First-principles data

aluminum nitride (AlN), Al vacancy complexed with interstitial H (V_{Al}–H_{i}), charge -1, spin 1/2, about Cs symmetry, nucleus: Al with 4 N at 1.89 to 1.91 Å, 2.8 Å from the atom with the most spin by HSE06 (remark: the isotropic part lacks core polarization) => smallest-magnitude principal value of the ²⁷Al hyperfine tensor 3.22 MHz, intermediate-magnitude principal value of the ²⁷Al hyperfine tensor 3.22 MHz, largest-magnitude principal value of the ²⁷Al hyperfine tensor 4.32 MHz